Computed values

MnFe2 in Cmcm, orthorhombic, +2.4% biaxial (100) strain at constant perpendicular cell length; MEAM (force field); E(ε) − E(0): 12.94 meV per atom; mean biaxial stress (tension positive): 6.816 GPa
scheelite HfGeO4, +2.4% [100] uniaxial strain, lateral dimensions fixed; PET-OMat-S (machine-learned potential); E(ε) − E(0): 7.389 meV per atom; uniaxial stress (+ tensile, − compressive): 9.256 GPa
Mg2ZnCdSe4 in Cm, monoclinic, +3% biaxial (010) strain at constant perpendicular cell length; PET-OMAD-S+D3(BJ) (machine-learned potential); E(ε) − E(0): 16.32 meV per atom; mean biaxial stress (tension positive): 3.300 GPa
ZnAlBO4 in I-4, tetragonal, (001) biaxial strain, ε = +0.8%; PET-OMAD-S (machine-learned potential); E(ε) − E(0): 0.677 meV per atom; mean biaxial stress (tension positive): 1.387 GPa
Ta3NbCo4Ge4 in P-43m, cubic, +0.5% [110] uniaxial strain; GGA-PBEsol; E(ε) − E(0): 0.327 meV per atom; uniaxial stress (+ tensile, − compressive): 1.399 GPa
chalcopyrite CuTlTe2, -1.5% biaxial (001) strain at constant perpendicular cell length; PET-MAD-S 1.6 (machine-learned potential); E(ε) − E(0): 4.452 meV per atom; mean biaxial stress (tension positive): -1.567 GPa
NaLiCdO2 in P3m1, trigonal, (11-20) biaxial strain, ε = +1.5%; TM; E(ε) − E(0): 1.313 meV per atom; mean biaxial stress (tension positive): 1.749 GPa
BaMn2Sb2 in I4/mmm, +2% uniaxial strain along [100]; MACE-MPA-0 (machine-learned potential) (remark: not the ground state); E(ε) − E(0): 1.734 meV per atom; uniaxial stress (+ tensile, − compressive): 1.073 GPa
Ba4Zr3PbO12 in Im-3m, cubic, +0.8% [111] uniaxial strain; SevenNet-l3i5 (machine-learned potential); E(ε) − E(0): 0.584 meV per atom; uniaxial stress (+ tensile, − compressive): 1.500 GPa
In2GaTe3 in P-3m1, trigonal, +2% biaxial (0001) strain at constant perpendicular cell length; PET-MAD-S 1.6 (machine-learned potential); E(ε) − E(0): 5.835 meV per atom; mean biaxial stress (tension positive): 1.567 GPa
Ba2CoGa in R3m, rhombohedral, +1% [11-20] uniaxial strain, lateral dimensions fixed; PET-OMat-S (machine-learned potential); E(ε) − E(0): 0.359 meV per atom; uniaxial stress (+ tensile, − compressive): 0.312 GPa
HfZrS4 in P2/m, monoclinic, -3% [010] uniaxial strain; rVV10; E(ε) − E(0): 8.733 meV per atom; uniaxial stress (+ tensile, − compressive): -4.119 GPa
hexagonal CrSi2, -3% biaxial (0001) strain at constant perpendicular cell length; r2SCAN meta-GGA; E(ε) − E(0): 37.71 meV per atom; mean biaxial stress (tension positive): -18.88 GPa
rutile SnO2 in P42/mnm, tetragonal, sheared by +4.5% between the [100] and [001] axes; PET-OMat-S+D3(BJ) (machine-learned potential); E(ε) − E(0): 6.797 meV per atom; shear component of the stress tensor: 3.884 GPa
CuAl in Pm-3m, cubic, (001) biaxial strain, ε = +1.6%; EAM (force field); E(ε) − E(0): 9.777 meV per atom; mean biaxial stress (tension positive): 8.508 GPa
In2CdF4 in I4/mmm, tetragonal, (001) biaxial strain, ε = +2.4%; rVV10; E(ε) − E(0): 5.731 meV per atom; mean biaxial stress (tension positive): 2.136 GPa
GaAlB2N4 in Cm, monoclinic, (100) biaxial strain, ε = -2.4%; r2SCAN meta-GGA; E(ε) − E(0): 19.77 meV per atom; mean biaxial stress (tension positive): -16.04 GPa
Al2BP3 in I-4m2, tetragonal, sheared by +6.75% between the [110] and [001] axes; r2SCAN meta-GGA; E(ε) − E(0): 19.38 meV per atom; shear component of the stress tensor: 5.294 GPa
cubic MgO2, +3% [001] uniaxial strain, lateral dimensions fixed; r2SCAN meta-GGA; E(ε) − E(0): 6.555 meV per atom; uniaxial stress (+ tensile, − compressive): 7.130 GPa
zinc blende SiC, (110) biaxial strain, ε = +1%; r2SCAN meta-GGA; E(ε) − E(0): 3.727 meV per atom; mean biaxial stress (tension positive): 5.686 GPa
Ba5Ta4O15 in P-3m1, +0.8% uniaxial strain along [1-100]; PET-OMat-S (machine-learned potential); E(ε) − E(0): 0.525 meV per atom; uniaxial stress (+ tensile, − compressive): 1.380 GPa
Fe3Ge in Fm-3m, cubic, (110) biaxial strain, ε = +1%; MACE-MPA-0 (machine-learned potential); E(ε) − E(0): 2.454 meV per atom; mean biaxial stress (tension positive): 3.205 GPa
In2AlP2As in I-4m2, tetragonal, +1.6% biaxial (001) strain at constant perpendicular cell length; GGA-PBEsol; E(ε) − E(0): 5.763 meV per atom; mean biaxial stress (tension positive): 2.308 GPa
RbLiWO4 in I-4, -1.2% uniaxial strain along [001]; GGA-PBEsol; E(ε) − E(0): 0.154 meV per atom; uniaxial stress (+ tensile, − compressive): -0.227 GPa
Be2Cd2ZnHgS6 in Cm, monoclinic, sheared by +1.5% between the [100] and [010] axes; BEEF-vdW; E(ε) − E(0): 0.245 meV per atom; shear component of the stress tensor: 0.245 GPa
Ga2Se2Te in I41md, tetragonal, +1% [001] uniaxial strain, lateral dimensions fixed; GGA-PBEsol; E(ε) − E(0): 0.346 meV per atom; uniaxial stress (+ tensile, − compressive): 0.390 GPa
InGa3P3As in R3m, rhombohedral, (0001) biaxial strain, ε = -1%; GFN1-xTB (tight binding); E(ε) − E(0): 1.989 meV per atom; mean biaxial stress (tension positive): -1.384 GPa
Mg2V2O7 in P-1, +1.6% uniaxial strain along [100], other dimensions held; MACE-MPA-0 (machine-learned potential); E(ε) − E(0): 1.431 meV per atom; uniaxial stress (+ tensile, − compressive): 2.246 GPa
rhombohedral graphite (C) in R-3m, -1.2% biaxial strain in the (0001) plane; GFN1-xTB (tight binding); E(ε) − E(0): 11.97 meV per atom; mean biaxial stress (tension positive): -19.23 GPa
Ag3Tl2BiO6 in C2/m, monoclinic, +1.6% biaxial (100) strain at constant perpendicular cell length; GGA-PBEsol; E(ε) − E(0): 6.533 meV per atom; mean biaxial stress (tension positive): 3.752 GPa
Mg2C3 in Pnnm, -1.2% biaxial strain in the (001) plane; r2SCAN meta-GGA; E(ε) − E(0): 2.320 meV per atom; mean biaxial stress (tension positive): -2.478 GPa
MgS2 in Pa-3, cubic, (001) biaxial strain, ε = +1%; GGA-PBEsol; E(ε) − E(0): 1.516 meV per atom; mean biaxial stress (tension positive): 1.307 GPa